Calculated properties

At the r²SCAN+U, with a core hole and no reference level, spinel cobalt ferrite (Fd-3m) (element: O) shows a mean EB(O 1s) in r2SCAN+U with a core hole of 529.16 eV.